DFT results

Within harmonic transition-state theory on rev-vdW-DF2, the dissociation of adsorbed CH2C(O)CHC(CH2)O into adsorbed CH2C(O)CHC(CH)O and H on N-precovered Rh(111) (4.0 N atoms per nm²) (surface cell area 1.01 nm²) (remark: this method missed its lab check on clean surfaces' barriers) is found to have a log10 of the forward rate constant in s⁻¹ at 200 °C of 1.7, a log10 of the forward rate constant in s⁻¹ at 300 °C of 3.9, a log10 of the forward rate constant in s⁻¹ at 400 °C of 5.4 and a log10 of the backward rate constant in site⁻¹ s⁻¹ at 300 °C and unit coverages of 9.7.
Within r2SCAN+rVV10, the polar Pca2₁ phase of HfO2 with 6.25 cat.% Sc and compensating vacancies on 1.56% of O sites (film orientation (111), +2% biaxial strain, Hf30Sc2O63 simulation cell, one quasi-random structure) is found to have a ⟨Z*⟩ of Sc of 3.90 e, a ⟨Z*⟩ of Hf of 5.17 e and a ⟨Z*⟩ of O of -2.59 e.
Within r2SCAN + Landauer transport, O solutes at the coherent Σ3 (112) twin, tilt axis [1-10], in bcc Mo (interstitial impurity, 8.22 impurity atoms per nm²) (remark: this method missed its lab check on pure metals' clean boundaries; may not be converged) is found to have a solute-induced increase in specific grain boundary resistance of 0.56 fΩ m², an areal resistance of 1.22 fΩ m², a ⟨R⟩, average electron reflection probability of 59.4 % and a Landauer conductance per unit area of 0.4866 ×10¹⁵ S/m².
an isolated pair of neutral Nb and In atoms (lowest electronic state found, head-on collision, by centre-of-mass energy) was studied in scalar-relativistic MP2 (remark: not checked against measurements), where its minimum internuclear distance at a collision energy of 1 eV equals 2.100 Å, its minimum internuclear distance at a collision energy of 30 eV equals 1.502 Å, its minimum internuclear distance at a collision energy of 100 eV equals 1.197 Å, its minimum internuclear distance at a collision energy of 300 eV equals 0.936 Å, its minimum internuclear distance at a collision energy of 1000 eV equals 0.698 Å and its minimum internuclear distance at a collision energy of 3000 eV equals 0.4945 Å.
A Cl atom (in ClMoO2; bonded to Mo) of the adsorbed product of the step N-H* + MoO2Cl2 → N-MoO2Cl* + HCl on GaN(10-10), with one NH2 on each top Ga and one H on each top N (coverage 1.01 per nm²) was studied in r2SCAN ΔSCF on r2SCAN+rVV10 geometries (remark: its lab check passed, but had no case like this; the product may have lower forms), where its Cl 2p3/2 BE (vs. E_vac of the adsorbate-free surface, one-point calibration to experiment) equals 202.53 eV.
Within r2SCAN with spin–orbit coupling, LaNi2AsN in Cmcm (r2SCAN structure, axes a < c < b) is found to have a ballistic conductance per unit area across the (001) plane of 0.491 ×10¹⁵ S/m², a ballistic conductance per unit area across the (100) plane of 0.535 ×10¹⁵ S/m², a ballistic conductance per unit area across the (010) plane of 0.401 ×10¹⁵ S/m², a ballistic conductance per unit area across the (110) plane of 0.529 ×10¹⁵ S/m², a ballistic conductance per unit area across the (101) plane of 0.529 ×10¹⁵ S/m² and a ballistic conductance per unit area across the (011) plane of 0.494 ×10¹⁵ S/m².
The Y_Al defect in corundum (alumina) (charge +1, spin 1/2, about C1 symmetry, nucleus: O with 4 Al at 1.84 to 1.98 Å, 2.71 Å from the atom with the most spin) was studied in DD-PBE0 on HSE06 geometries, where its isotropic hyperfine parameter a for ¹⁷O equals -3.82 MHz, its electron–nuclear dipolar coupling constant T for ¹⁷O (A∥ = A_iso + 2T) equals -4.88 MHz, its eQV_zz/h at the ¹⁷O nucleus equals 2.28 MHz and its net spin within the atom's Voronoi cell equals 0.025 electrons.
the gas-phase DI channel e⁻ + CH3Br → 2e⁻ + CH2Br⁺ + H was studied in ωB97M-V//ωB97X-D3(BJ), where its thermochemical reaction threshold ΔE(0 K) equals 12.82 eV.
AlMe2Cl adsorbate on pristine Al(111) (molecular adsorption, coverage 0.91 nm⁻²) was studied in rev-vdW-DF2 (remark: the same calculation in r2SCAN+rVV10 missed its lab check), where its adsorption energy referenced to half a gas-phase [AlMe2Cl]2 molecule equals -0.28 eV.
a substrate-free ZrO2 film with a thickness of 8 cation layers, cut parallel to the (011) plane of the polar Pca21 crystal (c as the polar axis, negative surface decorated with H⁺ and positive surface with OH⁻, 3 of each per 1×2 cell of area 76 Å²) was studied in r2SCAN+rVV10 (remark: not checked against measurements; it may have no barrier to the lower form; only metastable), where its percent change in the distance between cation planes 7 and 8 with respect to the bulk (counting from the positively polarized surface) equals -6.4 %.
Within ωB97M-V//ωB97X-D3(BJ), the gas-phase dissociative electron attachment e⁻ + MoCl2(PMe3)2 → MoCl2(PMe3)⁻ + PMe3 (remark: not checked against measurements; a ground state's spin is unsure) is found to have a thermochemical reaction threshold ΔE(0 K) of 0.62 eV.
Within HSE06 ΔSCF on r2SCAN geometries, an In atom (neighbours O at 2.07, 2.10, 2.10 and 2.44 Å; H at 1.80 Å; nearest metal Ga at 3.05 Å; 1.8 Å from the defect) at interstitial H (charge -1; as H on metal; nearest metals In at 1.8 Å, Ga at 3.0 Å, Ga at 3.0 Å, In at 3.0 Å and Zn at 3.1 Å) in amorphous InGaZnO4 of low density (4.75 g/cm³) (remark: not checked against measurements; a learned potential made the glass; usually not the lowest form at this charge; without the cell's charged background, about 0.2 eV higher per unit of positive charge) is found to have an EB(In 3d) − ⟨EB(In 3d, defect-free film)⟩ of -0.60 eV.